First-principles data

| formula | space group | method | remark | compression modulus [GPa] |
|---|---|---|---|---|
| triclinic In<sub>4</sub>SeS<sub>3</sub> | P1, triclinic | SevenNet-0+D3(BJ) (machine-learned potential) | doubtful: it relaxed to a cell whose proportions differ from the given one's by over 8% | 36 |
| tetragonal ZnHfN<sub>2</sub> | I-42d, tetragonal | MACE-MPA-0 (machine-learned potential) | - | 106 |
| tetragonal InO | I4/mmm, tetragonal | GGA-PBEsol | - | 92 |
| monoclinic CdZn<sub>3</sub>S<sub>3</sub>Se | Cm, monoclinic | Stillinger-Weber (force field) | - | 81 |
| LiRuO3 | C2/m | HSE | - | 111 |
| rhombohedral Fe<sub>6</sub>MnCo<sub>2</sub> | R-3, rhombohedral | MEAM (force field) | - | 181 |
| tetragonal Sc<sub>2</sub>TiSnN | P4/mmm, tetragonal | HSE | - | 128 |
| orthorhombic AlB<sub>7</sub>Sb<sub>8</sub> | Imm2, orthorhombic | PET-OMat-S (machine-learned potential) | - | 77 |